At the r2SCAN level, the 15 O atoms (those within 4 Å of the defect) at an O vacancy holding two H (charge 0; as two H on metals; the missing O was bonded to 4 Zn; nearest metals Zn at 1.6 Å, Zn at 1.8 Å, Zn at 2.3 Å, Zn at 2.6 Å and Zn at 3.4 Å) in amorphous gallium zinc oxide with an atomic Ga:Zn ratio of 1:2 (remark: not checked against measurements; a learned potential made the glass) shows a mean initial-state O 1s binding-energy shift (relative to the same atoms without the defect) of -0.02 eV.

At the r2SCAN level, the 12 O atoms (those within 4 Å of the defect) at an O vacancy holding one H (charge +1; as H on metal; the missing O was bonded to 2 Ga and 2 Zn; nearest metals Zn at 1.9 Å, Ga at 1.9 Å, Zn at 2.4 Å, Ga at 2.4 Å and Zn at 3.4 Å) in amorphous Ga-Zn oxide (Ga:Zn = 2:1) (remark: not checked against measurements; a learned potential made the glass; without the cell's charged background, about 0.2 eV higher per unit of positive charge) shows a mean initial-state O 1s binding-energy shift (relative to the same atoms without the defect) of 0.20 eV.

At the r2SCAN level, the 17 O atoms (those within 4 Å of the defect) at an O vacancy holding two H (charge 0; as two H on metals; the missing O was bonded to 1 In, 1 Ga and 1 Zn; nearest metals Ga at 1.8 Å, Zn at 1.9 Å, In at 2.2 Å, Ga at 3.2 Å and Ga at 3.5 Å) in amorphous In-Ga-Zn-O (In:Ga:Zn = 3:2:1) (remark: not checked against measurements; a learned potential made the glass) shows a mean initial-state O 1s binding-energy shift (relative to the same atoms without the defect) of 0.02 eV.

According to r2SCAN, the 11 non-hydroxyl O atoms (those within 4 Å of the defect) at interstitial H (charge -1; as a hydroxyl; nearest metals Zn at 2.4 Å, In at 2.6 Å, Ga at 2.6 Å, In at 2.7 Å and In at 2.9 Å) in amorphous In-Ga-Zn-O (In:Ga:Zn = 3:1:1) (remark: not checked against measurements; a learned potential made the glass; metals trap two of the electrons, and in HSE06 such forms are almost never as stable as charge +1; includes a lasting rearrangement of the glass; without the cell's charged background, about 0.2 eV higher per unit of positive charge) has a mean initial-state O 1s binding-energy shift (relative to the same atoms without the defect) of 0.03 eV.